Simulation summary

4-atom Fe cluster on the bare AlN(10-10) surface, lowest flat-lying form by r²SCAN+rVV10 (remark: the flat form isn't level) → minimum Fe–Fe distance within the cluster 2.26 angstrom, closest contact with a surface N atom 1.87 angstrom, cluster net charge from Bader analysis 0.61 e, μ$_{spin}$(cluster), Hirshfeld 13.0 Bohr magnetons, energy to detach the cluster from the support with its shape held frozen (positive if bound) 8.09 eV
a 6-atom Fe cluster on bare TiC(100), lowest heaped or upright form by r²SCAN+rVV10 → minimum Fe–Fe distance within the cluster 2.30 angstrom, closest contact with a surface C atom 1.88 angstrom, cluster net charge from Bader analysis 0.93 e, μ$_{spin}$(cluster), Hirshfeld 17.6 Bohr magnetons, energy to detach the cluster from the support with its shape held frozen (positive if bound) 10.77 eV
Fe_2 cluster adsorbed on Ir(111), lowest flat-lying form by r²SCAN+rVV10 → minimum Fe–Fe distance within the cluster 2.69 angstrom, closest contact with a surface Ir atom 2.43 angstrom, cluster net charge from Bader analysis 1.15 e, μ$_{spin}$(cluster), Hirshfeld 7.0 Bohr magnetons, energy to detach the cluster from the support with its shape held frozen (positive if bound) 7.55 eV
Fe 4-atom cluster supported on TiN(111) with a complete NH layer occupying the next layer of N sites, lowest flat-lying form by r²SCAN+rVV10 (remark: an idealized termination) → minimum Fe–Fe distance within the cluster 2.53 angstrom, closest contact with a surface N atom 1.86 angstrom, cluster net charge from Bader analysis 2.46 e, μ$_{spin}$(cluster), Hirshfeld 1.3 Bohr magnetons, energy to detach the cluster from the support with its shape held frozen (positive if bound) 7.00 eV